Computed values

Within r2SCAN, SnSi4Ge2C [Pm] (biaxially strained by -1% in the (001) plane) is found to have a lattice constant a of 6.149 Å, a lattice constant b of 3.742 Å, a lattice constant c of 6.677 Å, a density of 4.197 g/cm³, a mean distance to the nearest neighbour of 2.175 Å and a shortest distance from Si to its first shell of neighbours of 1.885 Å.

Mg4TaNbN6 (magnesium tantalum niobium nitride) [Cm] (P = 10 GPa) was studied in r2SCAN, where its lattice constant a equals 6.301 Å, its lattice constant b equals 10.32 Å, its lattice constant c equals 4.264 Å, its density equals 5.451 g/cm³, its mean distance to the nearest neighbour equals 1.978 Å and its shortest distance from Nb to its first shell of neighbours equals 1.897 Å.